| compound | system | functional | remark | initial-state Zn 1s binding-energy shift (relative to its element's mean in the defect-free film) [eV] | initial-state Zn 1s binding-energy shift (relative to the same atom without the defect) [eV] |
|---|---|---|---|---|---|
| amorphous form of InGaZnO4 | Zn atom (bonded to 4 O; 3.54 Å from the defect) at an O vacancy (charge +2; the missing O was bonded to 1 Ga and 3 Zn; nearest metals Zn at 2.1 Å, Zn at 2.1 Å, Ga at 2.1 Å, Zn at 2.3 Å and Ga at 3.1 Å) | r²SCAN | not checked against measurements; a learned potential made the glass; without the cell's charged background, about 0.2 eV higher per unit of positive charge; with the core hole its sign may differ | 0.02 | -0.08 |